The (11$\bar{2}$0) surface of AlIn$_{3}$As$_{2}$Sb$_{2}$ (space group P3m1, no. 156) (8.8 Å thick film) was studied in HISS+SOC, where its IP equals 5.32 eV. Within HSEsol, a Cl dopant on a Se site in SnSSe (space group P6$_{3}$mc, no. 186) (25% Cl doping) is found to have a calculated E$_{gap}$ (HOMO-LUMO) of 0.000 eV.